Ni2Si (Pnma), B migration by the interstitial mechanism by PBEsol on rescaled r²SCAN geometries (remark: not checked against measurements; reaching this path from the most stable site may cost more) => migration barrier for 3D diffusion without ZPE correction 1.04 eV, 3D diffusion barrier with r2SCAN zero-point correction 1.00 eV
NiSi2 (Fm-3m), O migration by the interstitial mechanism by r²SCAN+rVV10 on rescaled r²SCAN geometries (remark: not checked against measurements) => migration barrier for 3D diffusion without ZPE correction 0.93 eV, 3D diffusion barrier with r2SCAN zero-point correction 0.89 eV
WC (P-6m2), Br migration by the interstitial mechanism, at rest Br takes a site of C and pushes that atom out by PBEsol on rescaled r²SCAN geometries (remark: not checked against measurements; the small cell strains the interstitial, raising its energy; the small cell strains the saddle, raising its energy; a lower path may have been missed) => migration barrier for 3D diffusion without ZPE correction 6.35 eV, 3D diffusion barrier with r2SCAN zero-point correction 6.34 eV
NiSi (Pnma), Pᵢ migration, at the energy minimum P displaces one Si atom and sits on its lattice site by RPBE on rescaled r²SCAN geometries (remark: not checked against measurements; the lowest interstitial has a host atom off its site, which may take a high barrier to reach; in the undisturbed crystal it would dissolve less, bind to vacancies much more strongly and perhaps move faster; reaching this path from the most stable site may cost more) => migration barrier for 3D diffusion without ZPE correction 1.64 eV, 3D diffusion barrier with r2SCAN zero-point correction 1.62 eV
Ni₂Al₃ (P3̄m1), Pᵢ migration, at the energy minimum P displaces one Al atom and sits on its lattice site by PBEsol on rescaled r²SCAN geometries (remark: not checked against measurements) => migration barrier for 3D diffusion without ZPE correction 2.69 eV, 3D diffusion barrier with r2SCAN zero-point correction 2.67 eV
PtAl2 (Fm-3m), F migration by the interstitial mechanism by DFT (r2SCAN) (remark: not checked against measurements; the lowest interstitial has a host atom off its site, which may take a high barrier to reach; in the undisturbed crystal it would dissolve less, bind to vacancies more strongly and perhaps move faster; an unconverged hop may be higher; reaching this path from the most stable site may cost more) => migration barrier for 3D diffusion without ZPE correction 0.89 eV, ZPE-corrected migration barrier for 3D diffusion 0.88 eV
MoP (P6̄m2), Cᵢ migration by DFT (r2SCAN) (remark: not checked against measurements) => migration barrier for 3D diffusion without ZPE correction 1.80 eV, ZPE-corrected migration barrier for 3D diffusion 1.79 eV
Ru (P6₃/mmc), Arᵢ migration by RPBE on rescaled r²SCAN geometries (remark: not checked against measurements; the small cell strains the interstitial, raising its energy; the small cell strains the saddle, raising its energy) => migration barrier for 3D diffusion without ZPE correction 0.95 eV, 3D diffusion barrier with r2SCAN zero-point correction 0.92 eV
Mo₃Al (Pm3̄n), Heᵢ migration by PBEsol on rescaled r²SCAN geometries (remark: not checked against measurements) => migration barrier for 3D diffusion without ZPE correction 0.24 eV, 3D diffusion barrier with r2SCAN zero-point correction 0.23 eV
TiN (Fm-3m), P migration by the interstitial mechanism, at rest P takes a site of N and pushes that atom out by r²SCAN+rVV10 on rescaled r²SCAN geometries (remark: not checked against measurements; the small cell strains the interstitial, raising its energy; the small cell strains the saddle, raising its energy; a lower path may have been missed) => migration barrier for 3D diffusion without ZPE correction 1.84 eV, 3D diffusion barrier with r2SCAN zero-point correction 1.81 eV
Mo3Si (Pm-3n), S migration by the interstitial mechanism by PBEsol on rescaled r²SCAN geometries (remark: not checked against measurements) => migration barrier for 3D diffusion without ZPE correction 0.30 eV, 3D diffusion barrier with r2SCAN zero-point correction 0.28 eV
RuO2 (P42/mnm), Ar migration by the interstitial mechanism by RPBE on rescaled r²SCAN geometries (remark: not checked against measurements; run without spin, though r2SCAN would give the crystal moments; the small cell strains the interstitial, raising its energy; reaching this path from the most stable site may cost more) => migration barrier for 3D diffusion without ZPE correction 1.61 eV, 3D diffusion barrier with r2SCAN zero-point correction 1.60 eV
ZrB2 (P6/mmm), F migration by the interstitial mechanism by RPBE on rescaled r²SCAN geometries (remark: not checked against measurements) => migration barrier for 3D diffusion without ZPE correction 1.39 eV, 3D diffusion barrier with r2SCAN zero-point correction 1.36 eV
Pt (Fm3̄m), Heᵢ migration by r²SCAN+rVV10 on rescaled r²SCAN geometries (remark: not checked against measurements; run without spin, though r2SCAN would give the crystal moments; in at least one functional the barrier is too small to resolve) => migration barrier for 3D diffusion without ZPE correction 0.02 eV, 3D diffusion barrier with r2SCAN zero-point correction -0.01 eV
Ta (Im3̄m), Pᵢ migration by RPBE on rescaled r²SCAN geometries (remark: not checked against measurements) => migration barrier for 3D diffusion without ZPE correction 0.91 eV, 3D diffusion barrier with r2SCAN zero-point correction 0.88 eV
TiAl₃ (I4/mmm), Pᵢ migration, via a kick-out step in which P replaces a lattice Al atom by RPBE on rescaled r²SCAN geometries (remark: not checked against measurements) => migration barrier for 3D diffusion without ZPE correction 1.20 eV, 3D diffusion barrier with r2SCAN zero-point correction 1.18 eV